First-principles data

Ag2CuSiO4 (I-4, tetragonal) by SevenNet-0 (machine-learned potential) => V/N 13 Å3/atom
Ni8N (Fm-3m, cubic), +1.5% uniaxial strain along [001], other dimensions held by GGA-PBEsol => average nearest-neighbor distance 1.989 angstrom, minimum distance from N to its nearest neighbors 1.836 angstrom, distance from N to its farthest first-shell neighbor 1.846 angstrom